Simulation summary

With MS-PBEl, we obtain for HfNb<sub>2</sub>Si<sub>2</sub>C<sub>5</sub> (space group P3m1, No. 156) a theoretical band gap of 0.00 eV.
With PBEsol+D3, we obtain for Cs2Ba2AsSb (space group P4mm) (at 2 GPa) a theoretical band gap of 0.90 eV.
With r2SCAN, we obtain for BeHg2Zn2S5 (space group R3m) a density of 5.580 g/cm³, a mean distance to the nearest neighbour of 2.303 Å, a lattice constant a of 3.856 Å, a lattice constant c of 48.63 Å and a mean distance from the Be site to its 4 nearest neighbours of 2.244 Å.
With PBEsol, we obtain for Fe<sub>2</sub>Pt<sub>2</sub>Al (space group C2/m, No. 12) a formation energy of -0.40 eV per atom.
With r2SCAN, we obtain for Ag5Al (space group P-62m) a resistivity at 300 K of 4.7 μΩ cm.
Calculations on Cu2HgTiSSe3 (space group Cm) with LDA (remark: doubtful: the gap is so narrow that the bands may be crossed or inverted) yield a theoretical smallest direct gap of 0.256 eV.
Calculations on Sr<sub>3</sub>BiBr<sub>3</sub> (space group Pm-3m, No. 221) with PBEsol yield a formation energy of -1.80 eV per atom.
With RS-DDH, we obtain for beryllium telluride (space group Cmc2<sub>1</sub>, No. 36) a theoretical band gap of 3.04 eV. In experiments on BeTe (zinc blende, F-43m), the band gap is 2.8 eV (300 K, indirect, optical reflection).
With r2SCAN, we obtain for ε-Au<sub>3</sub>In (+0.75% isotropic strain within the (001) plane) a longest distance from In to its first shell of neighbours of 3.033 Å and a strain normal to the (001) plane of -1.032 %.
Calculations on Ba2FeO2F2 (space group I4/mmm) with PBEsol yield a net magnetic moment of 0.46 μB per atom.
Calculations on stannite copper manganese tin selenide (space group I-42m, No. 121) (+2% (001) biaxial strain, out-of-plane dimension fixed) with PBEsol yield a density of states within about 0.2 eV of the Fermi level of 0.212 states/eV per atom, a spin polarisation near the Fermi level of 8.57 %, a largest spin moment on one atom of 4.103 μB, an energy relative to the unstrained cell of 7.447 meV/atom and a mean in-plane stress, positive in tension of 2.497 GPa.
With vdW-DF-cx, we obtain for Mn2FeZn (space group P4/mmm) a formation energy of 0.15 eV per atom.
Calculations on Gd<sub>3</sub>RbTl<sub>2</sub>S<sub>6</sub> (space group C2/m, No. 12) with HSE06 yield a lowest optical phonon at the zone centre (negative if imaginary) of 15.38 cm⁻¹.
Calculations on MgZnSe2 (space group P3m1) with PBEsol yield a static dielectric constant of 8.8.
Calculations on Ca<sub>2</sub>PtAu (space group Amm2, No. 38) with PBEsol yield a resistivity at 300 K of 8.2 μΩ cm.
Calculations on Zr2GaP (space group Cmcm) with r2SCAN yield a lattice constant a of 3.858 Å, a lattice constant b of 20.65 Å, a lattice constant c of 3.808 Å, a density of 6.199 g/cm³ and a mean distance to the nearest neighbour of 2.549 Å.
Calculations on AgCuGa2O4 (space group P-6m2) (-3.6% biaxial strain in the (0001) plane, other dimensions held) with PET-OMat-S (machine-learned potential) yield a lowest optical phonon at the zone centre (negative if imaginary) of 33.86 cm⁻¹.
Calculations on NaCdAsO<sub>4</sub> (space group I-4, No. 82) with r2SCAN (remark: without LO-TO splitting) yield a highest zone-center phonon frequency of 829 cm⁻¹.
Calculations on ZrTiTa<sub>4</sub>Mo<sub>6</sub> (space group C2/m, No. 12) (at a pressure of 7.5 GPa) with HSE06 yield a theoretical band gap of 0.00 eV.
Calculations on IrCd2 (space group Fm-3m) with N12 yield a formation energy of 0.39 eV per atom.
Calculations on Mg<sub>3</sub>Au<sub>4</sub>Zn (space group P4/mmm, No. 123) with PBEsol+D3(BJ) (remark: doubtful: it includes the strain energy of another functional's geometry) yield a formation energy of -0.53 eV per atom.
Calculations on Ta<sub>2</sub>Ir (space group I4/mcm, No. 140) with MS-PBEl yield a density of states within about 0.2 eV of the Fermi level of 0.858 states/eV per atom.
With PBEsol, we obtain for Ir<sub>2</sub>CuAl<sub>4</sub> (space group R-3m, No. 166) a lowest optical phonon at the zone centre (negative if imaginary) of 70.81 cm⁻¹.
With r2SCAN+rVV10, we obtain for Au<sub>2</sub>ZnSiS<sub>4</sub> (space group Pmn2<sub>1</sub>, No. 31) (-3.6% isotropic strain within the (001) plane) a volume of 19.7 Å³ per atom.